Simulation summary

CP$_{3}$S$_{4}$Y$_{8}$ (No. 166), Lu$_\text{Y}$ (next to 1 C, 2 P and 3 S), 1 out of 16 by DFT-r2SCAN -> lattice constant a 7.822 Å, lattice constant c 19.26 Å, mean distance from the doped site to its 6 nearest neighbours 2.743 Å, change in volume per atom -0.498 %